{"compound": "Ge3STe2(010)", "space_group": "Cm", "system": "6.1 Å film", "method": "PBE", "remark": "doubtful: it includes the strain energy of another functional's geometry", "surface formation energy [J/m^2]": 0.32}
{"compound": "BaSrZrTiO6", "space_group": "F-43m", "method": "SevenNet-0 (machine-learned potential)", "remark": "doubtful: the cell and its end members may not have kept one structure", "mixing energy relative to Ba2ZrTiO6 and Sr2ZrTiO6 in the Fm-3m structure [meV/atom]": 4.544}
{"compound": "TiCu(11-20)", "space_group": "P-6m2", "system": "6.8 Å film", "method": "EAM (force field)", "surface formation energy [J/m^2]": 1.67}
{"compound": "Ga5AlP2As4", "space_group": "R3", "system": "neutral Al-on-Ga antisite (next to 4 As), 24-atom cell", "method": "HSE06@PBE", "theoretical largest energy gap near the Fermi level [eV]": 1.673, "theoretical highest occupied to lowest unoccupied eigenvalue gap [eV]": 1.673}